Simulation summary

* amorphous In-Zn oxide (In:Zn = 5:1), O atom (bonded to 3 In and 1 Zn; 3.87 Å from the defect) at an O vacancy (charge +2; the missing O was bonded to 2 In and 1 Zn; nearest metals Zn at 2.1 Å, In at 2.5 Å, In at 2.5 Å, Zn at 2.6 Å and In at 3.4 Å): LAK on r2SCAN geometries (remark: such values missed their lab check; a learned potential made the glass) quadrupole coupling C_Q of ¹⁷O 3.40 MHz
* amorphous indium gallium oxide with an atomic In:Ga ratio of 1:2, O atom (bonded to 1 In and 2 Ga; 3.41 Å from the defect) at interstitial H (charge -1; as a hydroxyl; nearest metals Ga at 2.4 Å, Ga at 2.6 Å, In at 2.6 Å, Ga at 2.7 Å and In at 3.0 Å): r2SCAN (remark: such values missed their lab check; a learned potential made the glass; metals trap two of the electrons, and in HSE06 such forms are almost never as stable as charge +1) quadrupole coupling C_Q of ¹⁷O 2.40 MHz, field-gradient asymmetry η 0.51
* amorphous multicomponent oxide with In, Ga and Zn cations in a mole ratio of 1:1:2, O atom (bonded to 1 In, 1 Ga and 2 Zn at 1.89 to 2.23 Å), defect-free, quenched sample 8: HSE06 on r2SCAN geometries (remark: such values missed their lab check; a learned potential made the glass) quadrupole coupling C_Q of ¹⁷O -1.75 MHz
* amorphous In-Ga-Zn oxide (In:Ga:Zn = 3:2:1), O atom (bonded to 1 In and 2 Ga; 3.32 Å from the defect) at interstitial H (charge +1; as a hydroxyl; nearest metals Ga at 2.3 Å, Zn at 2.5 Å, Ga at 2.7 Å, In at 2.7 Å and Ga at 3.0 Å): LAK on r2SCAN geometries (remark: such values missed their lab check; a learned potential made the glass) quadrupole coupling C_Q of ¹⁷O 4.76 MHz
* amorphous indium gallium oxide with an atomic In:Ga ratio of 1:5, O atom (of a hydroxyl; neighbours Ga at 1.89 Å (which has 4 O), Ga at 1.90 Å (4 O); H at 1.018 Å; 1.02 Å from the defect) at interstitial H (charge +1; as a hydroxyl; nearest metals Ga at 2.3 Å, Ga at 2.5 Å, Ga at 2.6 Å, Ga at 3.0 Å and Ga at 3.2 Å): LAK on r2SCAN geometries (remark: such values missed their lab check; a learned potential made the glass) quadrupole coupling C_Q of ¹⁷O 6.20 MHz, field-gradient asymmetry η 0.40
* amorphous indium gallium oxide with an atomic In:Ga ratio of 2:1, O atom (bonded to 3 In and 1 Ga; 3.99 Å from the defect) at an O vacancy (charge 0; the missing O was bonded to 4 In; nearest metals In at 1.8 Å, In at 1.9 Å, In at 2.4 Å, In at 2.5 Å and Ga at 3.5 Å): HSE06 on r2SCAN geometries (remark: such values missed their lab check; a learned potential made the glass) quadrupole coupling C_Q of ¹⁷O -3.10 MHz
* amorphous gallium zinc oxide with an atomic Ga:Zn ratio of 1:1, O atom (bonded to 4 Zn at 1.90 to 1.98 Å), defect-free, quenched sample 4: r2SCAN (remark: such values missed their lab check; a learned potential made the glass) quadrupole coupling C_Q of ¹⁷O -1.34 MHz, field-gradient asymmetry η 0.68
* amorphous gallium zinc oxide with an atomic Ga:Zn ratio of 1:5, O atom (bonded to 4 Zn; 3.40 Å from the defect) at an O vacancy holding two H (charge 0; as two H on metals; the missing O was bonded to 1 Ga and 3 Zn; nearest metals Ga at 1.6 Å, Zn at 2.1 Å, Zn at 2.2 Å, Zn at 3.0 Å and Zn at 3.5 Å): HSE06 on r2SCAN geometries (remark: such values missed their lab check; a learned potential made the glass; includes a lasting rearrangement of the glass) quadrupole coupling C_Q of ¹⁷O 4.44 MHz
* amorphous Ga-Zn oxide (Ga:Zn = 5:1), O atom (bonded to 3 Ga at 1.85 to 1.95 Å), defect-free, quenched sample 5: r2SCAN (remark: such values missed their lab check; a learned potential made the glass) quadrupole coupling C_Q of ¹⁷O 6.61 MHz, field-gradient asymmetry η 0.23
* amorphous gallium zinc oxide with an atomic Ga:Zn ratio of 1:2, O atom (bonded to 2 Ga and 1 Zn at 1.80 to 2.01 Å), defect-free, quenched sample 4: HSE06 on r2SCAN geometries (remark: such values missed their lab check; a learned potential made the glass; the sign means little, as η is near 1) quadrupole coupling C_Q of ¹⁷O -4.93 MHz
* amorphous multicomponent oxide with In, Ga and Zn cations in a mole ratio of 5:1:6, O atom (bonded to 3 In and 1 Zn; 3.80 Å from the defect) at interstitial H (charge +1; as a hydroxyl; nearest metals In at 2.4 Å, Zn at 2.5 Å, In at 2.6 Å, In at 2.7 Å and In at 3.0 Å): HSE06 on r2SCAN geometries (remark: such values missed their lab check; a learned potential made the glass) quadrupole coupling C_Q of ¹⁷O 3.43 MHz
* amorphous multicomponent oxide with In, Ga and Zn cations in a mole ratio of 1:2:1, O atom (bonded to 1 In and 2 Ga at 1.82 to 2.14 Å), defect-free, quenched sample 8: r2SCAN (remark: such values missed their lab check; a learned potential made the glass) quadrupole coupling C_Q of ¹⁷O 4.53 MHz, field-gradient asymmetry η 0.52
* amorphous form of Ga2O3, O atom (bonded to 3 Ga at 1.84 to 2.10 Å), defect-free, quenched sample 8: r2SCAN (remark: such values missed their lab check; a learned potential made the glass) quadrupole coupling C_Q of ¹⁷O 5.18 MHz, field-gradient asymmetry η 0.40
* amorphous multicomponent oxide with In, Ga and Zn cations in a mole ratio of 2:1:3, O atom (bonded to 1 In, 2 Ga and 1 Zn; 3.34 Å from the defect) at two interstitial H from a split H2 (charge 0; as one H on metal and a hydroxyl; the metals nearest to either H are Zn at 1.7 Å, Zn at 1.8 Å, Zn at 2.2 Å, In at 2.6 Å and In at 2.8 Å): LAK on r2SCAN geometries (remark: such values missed their lab check; a learned potential made the glass) quadrupole coupling C_Q of ¹⁷O 3.42 MHz
* amorphous In-Zn oxide (In:Zn = 1:3), O atom (bonded to 1 In and 3 Zn; 3.39 Å from the defect) at interstitial H (charge -1; as a hydroxyl; nearest metals Zn at 2.4 Å, Zn at 2.4 Å, Zn at 2.7 Å, Zn at 2.8 Å and Zn at 2.9 Å): HSE06 on r2SCAN geometries (remark: such values missed their lab check; a learned potential made the glass; it may ionize in a larger cell; metals trap two of the electrons, and in HSE06 such forms are almost never as stable as charge +1; includes a lasting rearrangement of the glass) quadrupole coupling C_Q of ¹⁷O -2.26 MHz
* amorphous indium zinc oxide with an atomic In:Zn ratio of 2:1, O atom (bonded to 2 In and 2 Zn; 2.84 Å from the defect) at interstitial H (charge +1; as a hydroxyl; nearest metals Zn at 2.4 Å, In at 2.5 Å, In at 2.6 Å, In at 2.7 Å and Zn at 2.8 Å): LAK on r2SCAN geometries (remark: such values missed their lab check; a learned potential made the glass) quadrupole coupling C_Q of ¹⁷O -1.45 MHz
* amorphous indium zinc oxide with an atomic In:Zn ratio of 1:1, O atom (bonded to 1 In and 3 Zn; 3.16 Å from the defect) at interstitial H (charge -1; as H on metal; nearest metals In at 1.8 Å, Zn at 2.6 Å, In at 3.1 Å, Zn at 3.1 Å and Zn at 3.1 Å): HSE06 on r2SCAN geometries (remark: such values missed their lab check; a learned potential made the glass; usually not the lowest form at this charge) quadrupole coupling C_Q of ¹⁷O -2.79 MHz
* amorphous multicomponent oxide with In, Ga and Zn cations in a mole ratio of 1:4:1, O atom (bonded to 3 Ga and 1 Zn; 3.03 Å from the defect) at interstitial H (charge -1; as H on metal; nearest metals In at 1.8 Å, In at 3.0 Å, Ga at 3.1 Å, Ga at 3.2 Å and Ga at 3.2 Å): LAK on r2SCAN geometries (remark: such values missed their lab check; a learned potential made the glass; usually not the lowest form at this charge; includes a lasting rearrangement of the glass) quadrupole coupling C_Q of ¹⁷O -1.86 MHz
* amorphous multicomponent oxide with In, Ga and Zn cations in a mole ratio of 2:3:1, O atom (bonded to 3 In; 3.62 Å from the defect) at interstitial H (charge -1; as a hydroxyl; nearest metals In at 2.6 Å, Ga at 2.8 Å, In at 2.9 Å, Ga at 3.0 Å and In at 3.1 Å): HSE06 on r2SCAN geometries (remark: such values missed their lab check; a learned potential made the glass; metals trap two of the electrons, and in HSE06 such forms are almost never as stable as charge +1; includes a lasting rearrangement of the glass) quadrupole coupling C_Q of ¹⁷O 5.59 MHz
* low-density a-InGaZnO4 model with ρ = 5.24 g·cm⁻³, O atom (bonded to 1 In, 1 Ga and 1 Zn; 3.48 Å from the defect) at an O vacancy holding one H (charge -1; as H on metal; the missing O was bonded to 1 In, 1 Ga and 1 Zn; nearest metals Ga at 1.5 Å, Zn at 1.7 Å, In at 2.3 Å, Zn at 3.0 Å and Zn at 3.3 Å): LAK on r2SCAN geometries (remark: such values missed their lab check; a learned potential made the glass; it may ionize in a larger cell; metals trap two of the electrons, and in HSE06 such forms are almost never as stable as charge +1) quadrupole coupling C_Q of ¹⁷O 4.31 MHz